Calculated properties

| Crystal | Case | Theory | Remark | Fermi-contact hyperfine coupling a for silicon-29 [MHz] | ²⁹Si anisotropic hyperfine parameter b (with A∥ = a + 2b) [MHz] |
|---|---|---|---|---|---|
| Si-I | (Ge(Si)–V(Si)) defect complex, charge +1, spin 1/2, about Cs symmetry, nucleus: Si with 4 Si at 2.35 to 2.36 Å, 3.84 Å from the atom with the most spin | PBEsol on HSE06 geometries | sensitive to the k-mesh; the isotropic part lacks core polarization | -21.8 | -4.22 |